{"formula": "InSb₂Zr", "sg": "Amm2", "xc": "DFT-PBEsol", "volume per atom [Å^3/atom]": 24.2}
{"formula": "Al₄Fe₅Si", "sg": "P4/mmm", "case": "-3% biaxial strain in the (110) plane", "xc": "DFT-PBEsol", "a-axis lattice constant [Å]": 2.797, "c-axis lattice parameter [Å]": 13.74, "mass density [g/cc]": 6.421, "mean nearest-neighbour (NN) spacing [Å]": 2.357, "minimum first-shell distance around Fe [Å]": 2.311, "maximum first-shell bond length around iron [Å]": 2.817}
{"formula": "NbTi2C2", "sg": "R-3m", "xc": "DFT-r2SCAN", "(ρλ)_c [10⁻¹⁶ Ω m²]": 10.99}
{"formula": "Ag₂AuIn", "sg": "P4/mmm", "xc": "optPBE-vdW", "density of states within about 0.2 eV of the Fermi energy [states/eV per atom]": 0.309, "mean Fermi velocity ⟨vF⟩ [10⁵ m/s]": 11.64, "Hill shear modulus [GPa]": 17.43, "aggregate Young's modulus Y (VRH) [GPa]": 48.83, "C11 [GPa]": 97.81, "C12 [GPa]": 85.20}
{"formula": "AgBaGa₂In", "sg": "Imm2", "xc": "LAK", "remark": "doubtful: it includes the strain energy of another functional's geometry", "formation energy per atom [eV per atom]": -0.35}
{"formula": "AgAlSe₈Tl₄", "sg": "P4̄2m", "case": "on the lattice of AgIn4AlSe8", "xc": "DFT-PBEsol", "softest optical mode frequency at q = 0 (negative if unstable) [cm⁻¹]": 24.39}
{"formula": "Au₃PdPt₈", "sg": "C2/m", "xc": "EAM (force field)", "polycrystalline shear wave velocity [km s⁻¹]": 1.454, "elastic-constant Debye temperature TD [K]": 196.8}
{"formula": "Br₆In₂LaNa", "sg": "R3", "xc": "PET-OMAD-S (machine-learned potential)", "softest optical mode frequency at q = 0 (negative if unstable) [cm⁻¹]": 33.61}